{"formula": "manganese monoboride", "sg": "Cmcm", "case": "carbon replacing boron (C_{B}), dopant: C, 25%", "xc": "LDA", "DOS near E_F (about ±0.4 eV) [states/eV per atom]": 0.707, "DOS spin polarization near E_F [%]": 16.13, "net magnetic moment of the simulation cell (spin only) [μB]": 6.189, "largest local magnetic moment (spin contribution) [μB]": 1.579}
{"formula": "zinc(II) oxide", "sg": "Pbca", "xc": "HSE06", "calculated E_g [eV]": 2.53, "expt.": "ZnO (P63mc): band gap = 3.25 eV (direct)"}
{"formula": "Ag2SnTiTe4", "sg": "Fmm2", "xc": "HSE06", "calculated E_g [eV]": 0.74}
{"formula": "Hf2Ge", "sg": "I4/mcm", "xc": "GGA-PBEsol", "DOS near E_F (about ±0.2 eV) [states/eV per atom]": 0.407}
{"formula": "cobalt monogermanide(100)", "sg": "Pnma", "case": "13.4 Å thin film", "xc": "r²SCAN", "remark": "doubtful: the cells may be in different spin or electronic states, so their differences needn't come from the stated change", "magnetization M [μB/atom]": 0.51}
{"formula": "La2ScPt4Al3", "sg": "P-4m2", "xc": "r²SCAN", "lattice parameter a [angstrom]": 4.342, "cell length c [angstrom]": 10.73}
{"formula": "RbTlBr3", "sg": "R-3", "case": "Sn substituting for Tl (site 1 of 2), 1 in 6", "xc": "HSE06", "calculated widest band gap in the vicinity of the Fermi level [eV]": 1.922, "calculated energy gap between occupied and unoccupied states [eV]": 0.000}
{"formula": "Li3As", "sg": "P63/mmc", "case": "neutral Ar interstitial, 24-atom cell", "xc": "LC-ωPBE", "calculated widest band gap in the vicinity of the Fermi level [eV]": 5.027, "calculated energy gap between occupied and unoccupied states [eV]": 5.027}
{"formula": "Y2Zn2Al(100)", "sg": "P4/mbm", "case": "10.4 Å thin film", "xc": "GGA-PBEsol", "DOS near E_F (about ±0.2 eV) [states/eV per atom]": 0.935}
{"formula": "NiCuSn2", "sg": "Pmma", "xc": "GGA-PBEsol", "DOS near E_F (about ±0.4 eV) [states/eV per atom]": 0.504}
{"formula": "HfNb3CN2", "sg": "Imm2", "xc": "LDA", "remark": "doubtful: it includes the strain energy of another functional's geometry", "E_f [eV atom⁻¹]": -1.36}
{"formula": "GeSiC(100)", "sg": "I-4m2", "case": "8.3 Å thin film", "xc": "HSE06", "work function Φ [eV]": 4.53}
{"formula": "ScCu4Sn", "sg": "F-43m", "xc": "LDA", "DOS near E_F (about ±0.4 eV) [states/eV per atom]": 0.600}
{"formula": "PdCo2Sn4", "sg": "P-1", "xc": "N12", "DOS near E_F (about ±0.4 eV) [states/eV per atom]": 0.724}
{"formula": "SmRh2B2C(100)", "sg": "I4/mmm", "case": "3.8 Å thin film", "xc": "GGA-PBEsol", "surface energy per unit area [J/m²]": 1.99}
{"formula": "FeNiSe4", "sg": "C2/m", "case": "manganese replacing nickel (Mn_{Ni}), 1-in-6 replacement", "xc": "r2SCAN+rVV10", "lattice parameter a [angstrom]": 12.17, "lattice constant b [angstrom]": 3.531, "cell length c [angstrom]": 6.147, "avg. dopant–NN distance (6 neighbors) [angstrom]": 2.465, "volume change per atom [%]": 1.918}
{"formula": "YLu2Au5", "sg": "Amm2", "xc": "r²SCAN", "calculated E_g [eV]": 0.00}
{"formula": "orthorhombic zinc tin nitride", "sg": "Pna21", "xc": "GGA-PBEsol", "calculated E_g [eV]": 0.17}
{"formula": "Ti4Pd2SiGe3", "sg": "Amm2", "xc": "PET-OMAD-S (machine-learned potential)", "transverse wave speed c_T in a polycrystalline solid [km/s]": 3.162, "Debye temperature Θ_D from the average sound velocity [K]": 424.1}
{"formula": "Li2BaGeO4", "sg": "I-42m", "xc": "r2SCAN+D3(BJ)-ATM", "electron effective mass m* [m_e]": 0.47}
{"formula": "Pt2PdTe6", "sg": "P-31m", "xc": "SevenNet-0 (machine-learned potential)", "c11 [GPa]": 46.51, "c12 [GPa]": 45.27, "c13 [GPa]": 20.92, "c33 [GPa]": 28.99, "c44 [GPa]": -3.68}
{"formula": "La2AgGa2", "sg": "C2/m", "case": "neutral lanthanum vacancy defect (Vac_{La}) (11-fold site), 30-atom supercell", "xc": "rMS-RPBEl", "DOS near E_F (about ±0.4 eV) [states/eV per atom]": 0.807}
{"formula": "Ag4CuIn", "sg": "Amm2", "xc": "PET-MAD-S 1.6 (machine-learned potential)", "Hill shear modulus [GPa]": 25.64, "VRH Young's modulus [GPa]": 69.80, "Poisson's ratio (Hill)": 0.361, "aggregate compressional wave velocity V_P [km/s]": 3.467, "transverse wave speed c_T in a polycrystalline solid [km/s]": 1.617, "Debye temperature Θ_D from the average sound velocity [K]": 210.0}
{"formula": "HfTi2SiO8", "sg": "Imm2", "case": "neutral titanium vacancy defect (Vac_{Ti}) (site 2 of 2), 48-atom supercell", "xc": "DD-r2SCANH", "calculated widest band gap in the vicinity of the Fermi level [eV]": 2.038, "calculated energy gap between occupied and unoccupied states [eV]": 1.499, "net magnetic moment of the simulation cell (spin only) [μB]": 4}